Computed values

When InZnTi$_{4}$C$_{2}$ in #187 is calculated with PET-OMAD-S (machine-learned potential), the lowest zone-centre optic mode frequency (negative when imaginary) is 70.85 1/cm.

We ran HSEsol on MgAg2SnSe4 in I-42m (-0.5% biaxial strain in the (100) plane) and found that its calculated direct band gap is 0.973 eV, its total energy per atom referenced to zero strain is 0.167 meV per atom and its avg. in-plane stress (+ = tension) is -0.198 GPa.

We ran hybrid DFT (HSE06) on Y2HfAs3 in P-3m1 and found that its lowest zone-centre optic mode frequency (negative when imaginary) is 88.10 1/cm.

We ran r²SCAN+rVV10 on Ta2Ni4Al3Ge3 in I4/mmm and found that its heat of formation is -0.28 eV per atom.

We ran hybrid DFT (HSE06) on YLa$_{3}$As$_{4}$ in #65 and found that its bulk elastic modulus is 72 GPa.

When Cu$_{7}$Ti in #225 is calculated with r²SCAN+rVV10, the magnetic moment is 0.11 Bohr magnetons per atom.

We ran PET-OMAD-S (machine-learned potential) on In$_{2}$Ti$_{6}$CN in #225 and found that its heat of formation is -0.82 eV per atom.

We ran MS0 on Pb$_{3}$SnF$_{4}$Br$_{4}$ in #8 (ε = +1.6% along [010], all other strain components zero) and found that its calculated direct band gap is 2.720 eV.

We ran PET-MAD-S 1.6 (machine-learned potential) on RbLiCdF6 in P312 and found that its elastic stiffness coefficient c$_{44}$ is 13.43 GPa, its Hill-averaged Poisson ratio is 0.302, its polycrystalline longitudinal elastic wave velocity v$_{l}$ is 3.418 km s⁻¹, its transverse wave speed c$_{T}$ in a polycrystalline solid is 1.820 km s⁻¹ and its Debye temperature from elastic constants is 235.1 K.

When La2YCuO6 in P2/m is calculated with AM05 (remark: doubtful: the cell and its end members may not have kept one structure), the mixing energy relative to La$_{3}$CuO$_{6}$ and Y$_{3}$CuO$_{6}$ in the P2/m structure is 40.33 meV per atom.

We ran DFT-PBEsol on ZnGaZr$_{6}$ in #187 and found that its V/N is 19.9 Å3/atom.

When AlInScN$_{3}$ in #156 is calculated with DFT-PBEsol, the Debye temperature from elastic constants is 695.7 K.